Simulation summary

formula; system; theory; remark; Ea(molecular desorption, 250 °C) in the Arrhenius rate law [eV]; log10(k_des/s⁻¹) for molecular desorption at 150 °C; log10(k_des/s⁻¹) for molecular desorption at 250 °C; log10(k_des/s⁻¹) for molecular desorption at 350 °C
a-SiO2 slab with 4.1 surface OH per nm²; "bis(ethylcyclopentadienyl)ruthenium adsorbed on a full inhibitor layer of butyltrihydroxysilane (bound by Si(nBu)(OH)3 + H* → SiC4H11O2* + H2O; 2.8 per nm²), less one molecule per cell,, 1.45 nm² of surface per supercell"; transition-state theory on optB88-vdW//r2SCAN+rVV10; "not checked against measurements; one patch of a glass that a learned potential made; the slab has a lower form; with estimated vibrations"; 1.27; 3.1; 6.0; 8.0